Calculated properties

ZnSnO3 (space group R32) by LDA → hole mass (harmonic mean over directions) 1.626 m_e, shear modulus (Hill average) 62.95 GPa, Young's modulus (Hill average) 169.8 GPa, elastic constant C11 298.8 GPa, elastic constant C12 169.8 GPa
C8H4N2S2 (space group P21/c), at 4.5 GPa by rVV10 → hole mass (harmonic mean over directions) 1.842 m_e
Si2HCl5 (space group P21/c), +2.4% uniaxial strain along [001] by rVV10 → hole mass (harmonic mean over directions) 2.609 m_e, energy relative to the unstrained cell 0.465 meV/atom, uniaxial stress, positive in tension 0.239 GPa
Kr (space group Fm-3m), at 4.5 GPa by optB86b-vdW (remark: doubtful) → hole mass (harmonic mean over directions) 1.075 m_e
Ga3AlO6 (space group R3), (0001) plane strained biaxially by +3%, remaining dimensions unchanged by GLLB-SC (remark: doubtful) → hole mass (harmonic mean over directions) 1.935 m_e
TaCaNO2 (space group Imma) by PBEsol → hole mass (harmonic mean over directions) 0.260 m_e
manganese hexafluorozirconate (space group R-3) by HSE06 (remark: doubtful) → hole mass (harmonic mean over directions) 1.643 m_e, largest spin moment on one atom 4.667 μB
HfRb2ClBr5 (space group I4mm) by rMGGAC (remark: doubtful) → hole mass (harmonic mean over directions) 1.431 m_e